First-principles data

Within DFT-PBEsol, ZrCuSn in Pnma (geometry optimized at the r²SCAN level, axis convention b < a < c) is found to have a (ρ₀λ)_a, constant mean free path of 14.1 ×10⁻¹⁶ Ω m², a (ρ₀λ)_b, constant mean free path of 28.9 ×10⁻¹⁶ Ω m², a ρλ along the c axis at constant λ of 28.6 ×10⁻¹⁶ Ω m² and a ρ×λ figure of merit (constant mean free path, from the isotropic average of the conductivity tensor) of 21.4 ×10⁻¹⁶ Ω m². Within DFT-PBEsol, rutile PtO2 (at the r2SCAN equilibrium geometry) (remark: it has a gap, or nearly one, in some functional, so may be no metal; the lattice has imaginary phonons at 295 K in one or more functionals) is found to have a (ρ₀λ)_a, constant mean free path of 18.1 ×10⁻¹⁶ Ω m², a ρλ along the c axis at constant λ of 14.5 ×10⁻¹⁶ Ω m² and a ρ×λ figure of merit (constant mean free path, from the isotropic average of the conductivity tensor) of 16.7 ×10⁻¹⁶ Ω m². Within DFT-HSE06, GeP3 in R-3m (r2SCAN structure) is found to have a (ρ₀λ)_a, constant mean free path of 26.7 ×10⁻¹⁶ Ω m², a ρλ along the c axis at constant λ of 16.6 ×10⁻¹⁶ Ω m² and a ρ×λ figure of merit (constant mean free path, from the isotropic average of the conductivity tensor) of 22.2 ×10⁻¹⁶ Ω m². Within LAK, Y3GaC in Pm-3m (r2SCAN structure) (remark: its Fermi surface is small, so slight doping could change this greatly) is found to have a product of bulk resistivity and electron mean free path, ρ₀λ, for constant mean free path of 239 ×10⁻¹⁶ Ω m². Within TASK, Ag2ScAl in Fm-3m (remark: not checked against measurements) is found to have a product of bulk resistivity and electron mean free path, ρ₀λ, for constant mean free path of 14.0 ×10⁻¹⁶ Ω m². Pt3Sb in I4/mmm (at the r2SCAN equilibrium geometry) was studied in DFT-r2SCAN, where its (ρ₀λ)_a, constant mean free path equals 39.9 ×10⁻¹⁶ Ω m², its ρλ along the c axis at constant λ equals 171 ×10⁻¹⁶ Ω m² and its ρ×λ figure of merit (constant mean free path, from the isotropic average of the conductivity tensor) equals 53.6 ×10⁻¹⁶ Ω m². Pd5Bi2 in C2/m (r2SCAN structure, axes b < c < a) was studied in r2SCAN+SOC, where its ρ×λ figure of merit (constant mean free path, from the isotropic average of the conductivity tensor) equals 20.8 ×10⁻¹⁶ Ω m². Within r2SCAN+SOC, SrHgSn in P6_3mc (at the r2SCAN equilibrium geometry) (remark: its Fermi surface is small, so slight doping could change this greatly) is found to have a (ρ₀λ)_a, constant mean free path of 141 ×10⁻¹⁶ Ω m², a ρλ along the c axis at constant λ of 235 ×10⁻¹⁶ Ω m² and a ρ×λ figure of merit (constant mean free path, from the isotropic average of the conductivity tensor) of 162 ×10⁻¹⁶ Ω m². Within DFT-PBEsol, Y5Ru2 in C2/c (r2SCAN-optimized geometry with lattice parameters b < c < a) is found to have a ρ×λ figure of merit (constant mean free path, from the isotropic average of the conductivity tensor) of 31.7 ×10⁻¹⁶ Ω m². Re3N in P-6m2 (r2SCAN structure) was studied in LAK, where its (ρ₀λ)_a, constant mean free path equals 10.5 ×10⁻¹⁶ Ω m², its ρλ along the c axis at constant λ equals 6.32 ×10⁻¹⁶ Ω m² and its ρ×λ figure of merit (constant mean free path, from the isotropic average of the conductivity tensor) equals 8.59 ×10⁻¹⁶ Ω m². Heusler ScNi2In (at the r2SCAN equilibrium geometry) was studied in LAK, where its product of bulk resistivity and electron mean free path, ρ₀λ, for constant mean free path equals 9.26 ×10⁻¹⁶ Ω m². Within r2SCAN+SOC, CaNiGe2 in Cmcm (r2SCAN-optimized geometry with lattice parameters c < a < b) is found to have a (ρ₀λ)_a, constant mean free path of 13.7 ×10⁻¹⁶ Ω m², a (ρ₀λ)_b, constant mean free path of 19.5 ×10⁻¹⁶ Ω m², a ρλ along the c axis at constant λ of 10.5 ×10⁻¹⁶ Ω m² and a ρ×λ figure of merit (constant mean free path, from the isotropic average of the conductivity tensor) of 13.7 ×10⁻¹⁶ Ω m². Mg3Ir in P6_3/mmc (at the r2SCAN equilibrium geometry) was studied in DFT-HSE06, where its (ρ₀λ)_a, constant mean free path equals 15.9 ×10⁻¹⁶ Ω m², its ρλ along the c axis at constant λ equals 13.2 ×10⁻¹⁶ Ω m² and its ρ×λ figure of merit (constant mean free path, from the isotropic average of the conductivity tensor) equals 14.9 ×10⁻¹⁶ Ω m². AgCdSb in F-43m (at the r2SCAN equilibrium geometry) was studied in LAK (remark: without dispersion, so weakly bound layers or chains may lie too far apart), where its product of bulk resistivity and electron mean free path, ρ₀λ, for constant mean free path equals 19.8 ×10⁻¹⁶ Ω m². BaPd2Sb2 in P4/nmm (at the r2SCAN equilibrium geometry) was studied in r2SCAN+SOC, where its (ρ₀λ)_a, constant mean free path equals 14.1 ×10⁻¹⁶ Ω m², its ρλ along the c axis at constant λ equals 75.4 ×10⁻¹⁶ Ω m² and its ρ×λ figure of merit (constant mean free path, from the isotropic average of the conductivity tensor) equals 19.3 ×10⁻¹⁶ Ω m². Within r2SCAN+SOC, SrHg in Pm-3m (r2SCAN structure) is found to have a product of bulk resistivity and electron mean free path, ρ₀λ, for constant mean free path of 16.6 ×10⁻¹⁶ Ω m². RhGa3 in Cmcm (r2SCAN structure, axes a < c < b) was studied in r2SCAN+SOC, where its (ρ₀λ)_a, constant mean free path equals 20.8 ×10⁻¹⁶ Ω m², its (ρ₀λ)_b, constant mean free path equals 14.6 ×10⁻¹⁶ Ω m², its ρλ along the c axis at constant λ equals 14.7 ×10⁻¹⁶ Ω m² and its ρ×λ figure of merit (constant mean free path, from the isotropic average of the conductivity tensor) equals 16.2 ×10⁻¹⁶ Ω m². BaRu2Ge2 in Fddd (r²SCAN geometry, a < b < c setting) was studied in LAK, where its (ρ₀λ)_a, constant mean free path equals 57.0 ×10⁻¹⁶ Ω m², its (ρ₀λ)_b, constant mean free path equals 38.0 ×10⁻¹⁶ Ω m², its ρλ along the c axis at constant λ equals 104 ×10⁻¹⁶ Ω m² and its ρ×λ figure of merit (constant mean free path, from the isotropic average of the conductivity tensor) equals 56.0 ×10⁻¹⁶ Ω m². Within DFT-r2SCAN, Li2IrGa in F-43m (at the r2SCAN equilibrium geometry) is found to have a product of bulk resistivity and electron mean free path, ρ₀λ, for constant mean free path of 10.2 ×10⁻¹⁶ Ω m². GeNb3S6 in P6_3/mcm (at the r2SCAN equilibrium geometry) was studied in DFT-PBEsol, where its (ρ₀λ)_a, constant mean free path equals 24.1 ×10⁻¹⁶ Ω m², its ρλ along the c axis at constant λ equals 261 ×10⁻¹⁶ Ω m² and its ρ×λ figure of merit (constant mean free path, from the isotropic average of the conductivity tensor) equals 34.6 ×10⁻¹⁶ Ω m². Within DFT-r2SCAN, Ti2InC in P6_3/mmc (remark: not checked against measurements) is found to have a (ρ₀λ)_a, constant mean free path of 14.5 ×10⁻¹⁶ Ω m², a ρλ along the c axis at constant λ of 76.9 ×10⁻¹⁶ Ω m² and an orientation-averaged ρ₀λ figure of merit in the constant-mean-free-path approximation of 19.8 ×10⁻¹⁶ Ω m². Heusler CuAuZn2 (at the r2SCAN equilibrium geometry) was studied in LAK (remark: the lattice has imaginary phonons at 295 K in one or more functionals), where its product of bulk resistivity and electron mean free path, ρ₀λ, for constant mean free path equals 8.09 ×10⁻¹⁶ Ω m². Within DFT-r2SCAN, LaZn4 in Cmcm (r2SCAN structure, axes c < a < b) is found to have a (ρ₀λ)_a, constant mean free path of 19.5 ×10⁻¹⁶ Ω m², a (ρ₀λ)_b, constant mean free path of 19.0 ×10⁻¹⁶ Ω m², a ρλ along the c axis at constant λ of 14.0 ×10⁻¹⁶ Ω m² and a ρ×λ figure of merit (constant mean free path, from the isotropic average of the conductivity tensor) of 17.1 ×10⁻¹⁶ Ω m². Within DFT-r2SCAN, Pd3As in I-4 (at the r2SCAN equilibrium geometry) is found to have a (ρ₀λ)_a, constant mean free path of 32.7 ×10⁻¹⁶ Ω m², a ρλ along the c axis at constant λ of 16.2 ×10⁻¹⁶ Ω m² and a ρ×λ figure of merit (constant mean free path, from the isotropic average of the conductivity tensor) of 24.4 ×10⁻¹⁶ Ω m².